Computed values

| Compound | Space group | Case | Functional | Remark | Change of the net moment by a vacancy [μB] |
|---|---|---|---|---|---|
| Hf5 N6 Sc1 | C2/m | neutral N-site vacancy | r2SCAN meta-GGA | - | 0.00 |
| Dy2 Mg1 O6 Ti1 | P21/c | neutral O-site vacancy | r2SCAN0 | 4f moments left out | 0.00 |
| In2TeSe2 | I41md | neutral In vacancy | r2SCAN+rVV10 | - | 1 |
| Ba3GeO5 | I4/mcm | neutral Ge vacancy | r2SCAN meta-GGA | - | 0.00 |
| Pd2 Sr1 Y1 | P21/m | neutral Sr-site vacancy | r2SCAN+rVV10 | - | 0.00 |
| Ag3 Ta1 Te4 | P-43m | neutral Ag-site vacancy | r2SCAN meta-GGA | - | 0.00 |
| Ir6 La4 O19 | I23 | neutral O-site vacancy | r2SCAN meta-GGA | - | -2 |
| La1 S3 Sb1 | P21/c | neutral Sb-site vacancy | r2SCAN+rVV10 | - | 0.00 |
| Ru1 Sc1 Zn2 | I4/mmm | neutral Sc-site vacancy | r2SCAN meta-GGA | - | 0.00 |
| N1 Sc2 Zr1 | Immm | neutral N-site vacancy | r2SCAN meta-GGA | - | 0.00 |
| Mg5Au3 | I4/mcm | neutral Mg vacancy | r2SCAN meta-GGA | - | 0.00 |
| Hg1 Mg3 Te4 | I-42m | neutral Mg-site vacancy | r2SCAN+rVV10 | - | 0.00 |
| Bi4 S9 Sb2 | C2/c | neutral S-site vacancy | r2SCAN+rVV10 | - | 0.00 |
| Bi8 O27 Rh8 | P-4m2 | neutral O-site vacancy | r2SCAN meta-GGA | - | 0.00 |
| In2 N3 Ti5 | R-3m | neutral N-site vacancy | r2SCAN meta-GGA | - | 0.00 |
| Ba2CuScO4 | P4/mmm | neutral O vacancy | r2SCAN meta-GGA | - | 0.00 |